free-standing (011) slab of polar orthorhombic (Pca21) Hf0.5Zr0.5O2 with 8 cation layers, polar axis c, Hf and Zr in alternate planes, with 1 × (O replaced by N on the positive face and H⁺ added on the negative face) per 37 Å² cell by HSE06 on r2SCAN+rVV10 geometries (remark: not checked against measurements; sensitive to the arrangement of H; the k-mesh can miss a band edge) → ionization energy (IE) of the surface toward which the polarization points 6.57 eV, ionization energy (IE) at the face with negative polarization charge 6.24 eV, electron affinity χ of the positively poled surface 1.75 eV, electron affinity of the negative polar surface 1.42 eV, theoretical band gap (counting any surface states) 4.82 eV
GaAl7N8 (space group Cm), B_N center, ordered alloy, 4b site with 3 Al and 1 Ga nearest neighbors at an average distance of 1.90 Å by r2SCAN (remark: the spin is unsure; this charge state isn't settled) → on-site magnetic moment of B in the +1 charge state, integrated over the PAW sphere 0.91 Bohr magnetons, on-site magnetic moment of B in the 0 charge state, integrated over the PAW sphere 0.61 Bohr magnetons, on-site magnetic moment of B in the -1 charge state, integrated over the PAW sphere 0.31 Bohr magnetons